First-principles data

crystal  space group  system  functional  remark  result
zinc-blende InP  -  substitutional tantalum on the indium site  DD-RSH-CAM  -  full width at half maximum of the emission band at room temperature for electron capture at charge +2 0.21 eV
beta-Ga<sub>2</sub>O<sub>3</sub>  -  substitutional nitrogen on the oxygen site, on the 4i site with 3 Ga neighbours at a mean 1.87 Å  DD-RSH-CAM  this method missed its lab check on levels  photoluminescence linewidth at room temperature for recombination of a valence-band hole with the defect in charge state -1 0.68 eV
HfSiO<sub>4</sub>  I4<sub>1</sub>/amd  molybdenum at an interstitial site  DD-RSH-CAM  a lower state may be missing; this method missed its lab check on levels  full width at half maximum of the emission band at room temperature for electron capture at charge +3 0.72 eV
baddeleyite (ZrO<sub>2</sub>)  -  substitutional iron on the zirconium site  DD-RSH-CAM  this method missed its lab check on levels  photoluminescence linewidth at room temperature for recombination of a valence-band hole with the defect in charge state -2 0.70 eV
ordered Sc<sub>0.125</sub>Al<sub>0.875</sub>N  Cm  substitutional arsenic on the nitrogen site, an ordered alloy, on the 2a site with 4 Al neighbours at a mean 1.94 Å  hybrid DFT (HSE06)  -  full width at half maximum of the emission band at room temperature for electron capture at charge +1 0.57 eV
CuAu-ordered Ga<sub>0.5</sub>Al<sub>0.5</sub>As  -  substitutional iridium on the aluminum site, an ordered alloy  DD-RSH-CAM  a lower state may be missing  full width at half maximum of the emission band at room temperature for electron capture at charge +1 0.28 eV
YAl<sub>3</sub>N<sub>4</sub>  Cm  substitutional tantalum on the aluminum site, an ordered alloy, on the 2a site with 4 N neighbours at a mean 1.95 Å  DD-RSH-CAM  -  photoluminescence linewidth at room temperature for recombination of a valence-band hole with the defect in charge state +1 0.64 eV
3R-MoS<sub>2</sub>  -  substitutional ruthenium on the molybdenum site  DD-RSH-CAM  a lower state may be missing  photoluminescence linewidth at room temperature for recombination of a valence-band hole with the defect in charge state -1 0.20 eV